Computed values

With ωB97X-D3(BJ), we obtain for gaseous MoH2F⁻ (quintet, anion of: fluorodihydridomolybdenum) a Hirshfeld charge q(Mo) of -0.01 e, a partial charge per H atom (Hirshfeld) of -0.27 e, a Hirshfeld charge q(F) of -0.46 e, a Hirshfeld atomic spin population of molybdenum of 3.81, a Hirshfeld spin population per H atom of 0.05 and a Hirshfeld atomic spin population of fluorine of 0.08.

Calculations on wurtzite-type AlN with zinc substituted on 16.7% and zirconium on 16.7% of the cation sites (stress-free, one quasi-random Al32Zn8Zr8N48 cell, single domain) with DFT (r2SCAN) (remark: the same calculation in r2SCAN+rVV10 missed its lab check) yield a piezoelectric charge constant d33 of 11.7 pm/V, a piezoelectric charge constant d31 of -4.5 pm/V, a piezoelectric charge constant d15 of -3.3 pm/V and a d33,f of a substrate-clamped film along the c axis of 7.55 pm/V.

With TASK on r2SCAN geometries, we obtain for crystalline InP (F-43m) containing 6.25 Mg_In impurities per hundred In sites (1.2×10²¹ cm⁻³) (periodic array of neutral dopants, at the undoped r2SCAN+rVV10 lattice, no spin-orbit coupling) (remark: not checked against measurements) a rigid-band Fermi energy measured downward from the valence band edge of the dopant-free host at matched hole density of 0.286 eV and a rigid-band density of states at the Fermi level of the undoped host at the same hole concentration of 6.8e+21 per eV per cm³.

With LDA on r2SCAN+rVV10 geometries, we obtain for the 180° domain wall on (110) in polar orthorhombic (Pca21) Hf0.5Zr0.5O2 (with the tetragonal pattern reversed and the polar layers in register, cations ordered in planes that alternate along b) (remark: not checked against measurements) a γDW of 158.1 mJ/m² and a barrier for the whole domain wall to move one step, with oxygen crossing the cation plane of 55.0 mJ/m².

With optB88-vdW//rev-vdW-DF2, we obtain for the reaction SiCl2CH3* → CH3* + SiCl2* on Ru/Si-terminated CsCl-type RuSi(110) (remark: not checked against measurements) a reaction energy E_rxn, non-interacting separate adsorbates of 0.85 eV.

With DFT (r2SCAN), we obtain for an O atom (bonded to 4 Zn; 3.93 Å from the defect) at an O vacancy holding two H (charge +2; as one H on metal and a hydroxyl; the missing O was bonded to 2 Ga and 1 Zn; nearest metals Ga at 1.8 Å, Ga at 1.9 Å, Zn at 2.3 Å, Zn at 2.7 Å and Zn at 3.6 Å) in amorphous Ga-Zn oxide (Ga:Zn = 1:2) (remark: not checked against measurements; a learned potential made the glass; without the cell's charged background, about 0.2 eV higher per unit of positive charge; with the core hole its sign may differ) an initial-state contribution to the O 1s binding energy shift from the average over O atoms in the defect-free film of -0.29 eV and an initial-state O 1s core-level binding energy shift relative to the same atom in the defect-free structure of 0.11 eV.

With r2SCAN+rVV10, we obtain for EtI adsorbed on bare RuO2(110) (coverage 0.85 per nm², intact) (remark: this method missed its lab check; the slab's magnetism is unchecked; the slab's magnetism is probably much exaggerated) a ΔE_ads (negative means binding) of -1.42 eV.

Calculations on Cl on O's site in amorphous In-Ga-Zn oxide (In:Ga:Zn = 1:3:2) (charge +1, as a chloride ion, with Cl bonded to Ga at 2.20 Å, Zn at 2.55 Å, Ga at 2.63 Å, Zn at 2.83 Å) with DFT (r2SCAN) (remark: a learned potential made the glass; a lower form of another sort isn't counted) yield an ω_max of the defect (harmonic, host fixed) of 328 cm^-1 and an atoms-in-molecules (AIM) charge on that chlorine atom of -0.64 e.

Calculations on a C atom (in C14H16Ru; bonded to 3 C and Ru; one of 2 alike) of reacted Ru(EtCp)2 (split into C14H16Ru (on Ru) and 2 × H (on Ru)) on uncovered (0001) face of ruthenium (coverage 0.99 per nm²) with r2SCAN+rVV10 (remark: other products may be lower) yield a min. C-C bond distance of 1.42 angstrom, a largest bonded C–C distance of 1.50 angstrom, a d(C–Ru) of 2.21 angstrom and a z − z(top heavy atom of the adsorbate-free surface) of 4.0 angstrom.

With r2SCAN on PBEsol geometries, we obtain for phosphorus atoms randomly occupying aluminum lattice sites in Al in Fm-3m, no. 225 (2.9 per 100 lattice sites) a DOS at EF of 0.37 states/(eV atom).

Calculations on the gas-phase ion-pair formation e⁻ + GaCl2(AsH3) → GaCl2⁻ + AsH3⁺ + e⁻ with B2GP-PLYP-D3(BJ)//ωB97X-D3(BJ) (remark: not checked against measurements) yield a thermochemical onset at 0 K of 7.03 eV.

Calculations on MoSi2 in I4/mmm, no. 139 (C11b structure, in tension along [111], other stresses relaxed) with DFT (PBEsol) (remark: past the first instability in r2SCAN) yield a true tensile stress at 20% strain of 37.4 GPa.